Calculated properties

NiIr (P4/mmm) was studied in r²SCAN, where its N(E_F) including spin-orbit coupling equals 0.91 per eV per atom and its cohesive energy E_c including the spin-orbit interaction equals 5.44 eV/atom.
orthorhombic CuHf₂C (Cmcm, No. 63) was studied in r²SCAN, where its N(E_F) including spin-orbit coupling equals 0.47 per eV per atom and its cohesive energy E_c including the spin-orbit interaction equals 6.50 eV/atom.
Within r²SCAN, trigonal ordered Hf₀.₇₅Zr₀.₂₅Zn₂ (P3m1, No. 156) is found to have a N(E_F) including spin-orbit coupling of 0.41 per eV per atom and a cohesive energy E_c including the spin-orbit interaction of 3.25 eV/atom.
rhombohedral Au₂AgIrBa₆ (R3, No. 146) was studied in r²SCAN, where its N(E_F) including spin-orbit coupling equals 0.54 per eV per atom.
monoclinic Ir₂Co (Cm, No. 8) was studied in r²SCAN, where its N(E_F) including spin-orbit coupling equals 0.85 per eV per atom and its cohesive energy E_c including the spin-orbit interaction equals 5.79 eV/atom.
Within r²SCAN, orthorhombic Zn₆Ti₅Hf (Immm, No. 71) is found to have a N(E_F) including spin-orbit coupling of 0.27 per eV per atom and a cohesive energy E_c including the spin-orbit interaction of 3.40 eV/atom.
Within r²SCAN, monoclinic PtCo₂Hf₈ (C2/m, No. 12) is found to have a N(E_F) including spin-orbit coupling of 0.57 per eV per atom and a cohesive energy E_c including the spin-orbit interaction of 5.96 eV/atom.
hexagonal In₃Au₂PtSc₃ (P6̄2m, No. 189) was studied in r²SCAN, where its N(E_F) including spin-orbit coupling equals 0.36 per eV per atom.
Within r2SCAN+rVV10, tetragonal ZnBaSb₂ (P4/nmm, No. 129) is found to have a N(E_F) including spin-orbit coupling of 0.15 per eV per atom.
Within r2SCAN+rVV10, orthorhombic PdBiYSe₃ (Cmcm, No. 63) is found to have a N(E_F) including spin-orbit coupling of 0.08 per eV per atom.
La2IrCuSn4 (Amm2) was studied in r²SCAN, where its N(E_F) including spin-orbit coupling equals 0.37 per eV per atom.
orthorhombic Cu₃CoHf₄ (Pmm2, No. 25) was studied in r²SCAN, where its N(E_F) including spin-orbit coupling equals 0.71 per eV per atom and its cohesive energy E_c including the spin-orbit interaction equals 5.23 eV/atom.
tetragonal Ir₂ScB₂ (I4/mmm, No. 139) was studied in r²SCAN, where its N(E_F) including spin-orbit coupling equals 0.36 per eV per atom and its cohesive energy E_c including the spin-orbit interaction equals 6.59 eV/atom.
tetragonal Pd₂BaSbP (I4/mmm, No. 139) was studied in r²SCAN, where its N(E_F) including spin-orbit coupling equals 0.37 per eV per atom.
monoclinic Au₃CsSi (C2/m, No. 12) was studied in r²SCAN, where its N(E_F) including spin-orbit coupling equals 0.22 per eV per atom.
tetragonal Pt₉Ta₂Sc (P4/mmm, No. 123) was studied in r²SCAN, where its N(E_F) including spin-orbit coupling equals 0.55 per eV per atom and its cohesive energy E_c including the spin-orbit interaction equals 6.25 eV/atom.
MnPtRhO6 (P-31c) was studied in r²SCAN, where its N(E_F) including spin-orbit coupling equals 0.37 per eV per atom and its cohesive energy E_c including the spin-orbit interaction equals 4.45 eV/atom.
Within r2SCAN+rVV10, monoclinic Pt₂Ba₃Sb₄ (C2/m, No. 12) is found to have a N(E_F) including spin-orbit coupling of 0.38 per eV per atom.
orthorhombic SnZn₅Ba₂ (Cmcm, No. 63) was studied in r²SCAN, where its N(E_F) including spin-orbit coupling equals 0.59 per eV per atom.
Within r²SCAN, orthorhombic Ir₂FeY₂ (Immm, No. 71) is found to have a N(E_F) including spin-orbit coupling of 0.58 per eV per atom and a cohesive energy E_c including the spin-orbit interaction of 5.81 eV/atom.
tetragonal Pt₆MnSc (P4/mmm, No. 123) was studied in r²SCAN, where its N(E_F) including spin-orbit coupling equals 0.82 per eV per atom and its cohesive energy E_c including the spin-orbit interaction equals 5.55 eV/atom.
Sc4HfAu5 (P4/mmm) was studied in r²SCAN, where its N(E_F) including spin-orbit coupling equals 0.67 per eV per atom.
Within r²SCAN, tetragonal ZnAuNi (I4mm, No. 107) is found to have a N(E_F) including spin-orbit coupling of 0.39 per eV per atom.
cubic AlRuCoTa (F4̄3m, No. 216) was studied in r²SCAN, where its N(E_F) including spin-orbit coupling equals 0.30 per eV per atom and its cohesive energy E_c including the spin-orbit interaction equals 6.05 eV/atom.